MACE-MPA-0 (machine-learned potential) predicts that monoclinic TaNb₂SbO₁₀ (space group Pm) has a bulk modulus K of 161 GPa.